First-principles data

Crystal & Symmetry & Functional & Crystal density [g/cm³] & Energy above the convex hull of competing phases [meV atom⁻¹] & Cohesive energy [eV/atom] \\
\hline
NaBa2BiTe & P4/nmm & r2SCAN+rVV10 & 5.35 & 34 & 3.52 \\